{"formula": "ordered CdS0.75Te0.25", "sg": "P3m1", "xc": "Stillinger-Weber (force field)", "B_0 [GPa]": 56}
{"formula": "ordered W0.5Mo0.5O2", "sg": "P21/c", "xc": "PET-MAD-S 1.6 (machine-learned potential)", "B_0 [GPa]": 273}
{"formula": "NbO2 (niobium(IV) oxide)", "sg": "Pa-3", "case": "on the lattice of RuO2", "xc": "r2SCAN meta-GGA", "B_0 [GPa]": 452, "experiment": "unstrained NbO2 (I41/a): bulk modulus = 235 GPa"}
{"formula": "delafossite AgTaN2", "xc": "PET-OMat-S (machine-learned potential)", "B_0 [GPa]": 173}
{"formula": "Fe2CoNi", "sg": "P2/m", "xc": "PET-OMat-S (machine-learned potential)", "B_0 [GPa]": 181}
{"formula": "YSc2InN4", "sg": "I-4m2", "xc": "PET-OMat-S (machine-learned potential)", "B_0 [GPa]": 166}
{"formula": "B2 cobalt monoaluminide", "xc": "DFT (PBE)", "B_0 [GPa]": 181, "experiment": "bulk modulus = 162 GPa (CsCl type)"}
{"formula": "LaScTa2O8", "sg": "P2", "xc": "MACE-MPA-0 (machine-learned potential)", "B_0 [GPa]": 137}
{"formula": "CoAl2", "sg": "Cmmm", "xc": "DFT (PBE)", "B_0 [GPa]": 148}
{"formula": "B2 ScPt", "sg": "Pm-3m", "xc": "SevenNet-0 (machine-learned potential)", "B_0 [GPa]": 132}
{"formula": "CaCd4La", "sg": "F-43m", "xc": "PET-MAD-S 1.6 (machine-learned potential)", "B_0 [GPa]": 55}
{"formula": "ordered Sc0.5In0.25Al0.25N", "sg": "Cmmm", "xc": "PET-OMat-S (machine-learned potential)", "B_0 [GPa]": 193}
{"formula": "FeCo2Ni", "sg": "P2/m", "xc": "PET-OMat-S (machine-learned potential)", "B_0 [GPa]": 163}
{"formula": "HgGeNAs", "sg": "P3m1", "xc": "PET-OMAD-S (machine-learned potential)", "B_0 [GPa]": 70}
{"formula": "Pb2NI", "sg": "R-3m", "xc": "SevenNet-0 (machine-learned potential)", "B_0 [GPa]": 48}
{"formula": "Ba2TiNbO6", "sg": "P-3m1", "xc": "SevenNet-0 (machine-learned potential)", "B_0 [GPa]": 79}
{"formula": "PbSi4Ge5", "sg": "Cm", "xc": "PET-OMat-S (machine-learned potential)", "B_0 [GPa]": 61}
{"formula": "Mn4P", "sg": "Pm-3m", "xc": "PET-OMat-S (machine-learned potential)", "remark": "not the ground state", "B_0 [GPa]": 53}
{"formula": "ordered In0.25Ga0.25Al0.5Sb", "sg": "Pm", "xc": "PET-MAD-S 1.6 (machine-learned potential)", "B_0 [GPa]": 48}
{"formula": "InGa2P3", "sg": "I-4m2", "xc": "PET-OMat-S (machine-learned potential)", "B_0 [GPa]": 69}
{"formula": "Fe (elemental iron)", "sg": "Fm-3m", "xc": "DFT (PBEsol)", "remark": "doubtful", "B_0 [GPa]": 317, "experiment": "Fe (bcc, Im-3m): bulk modulus = 168 GPa"}
{"formula": "HfTiCl8", "sg": "P2", "xc": "PET-MAD-S 1.6+D3(BJ) (machine-learned potential)", "B_0 [GPa]": 13}
{"formula": "ordered Sn0.2Si0.8C", "sg": "P3m1", "xc": "GFN1-xTB (tight binding)", "B_0 [GPa]": 199}
{"formula": "rock-salt TiN", "sg": "Fm-3m", "xc": "GFN1-xTB (tight binding)", "B_0 [GPa]": 235, "experiment": "bulk modulus = 325 GPa (cubic)"}